When a surface Al atom (bonded to 5 O; 1.5 Å below the adsorbate-free surface's top heavy atom) beside intact adsorbed BCl3 on pristine (0001) facet of α-phase Al₂O₃ (surface coverage 0.73 nm⁻²) is calculated with PBEsol ΔSCF on r²SCAN+rVV10 geometries (remark: its lab check passed, but had no case like this; at best metastable, as a reacted form is lower; a bond of the surface opens), the Al 2p3/2 core-level shift with respect to the substrate line is 0.31 eV.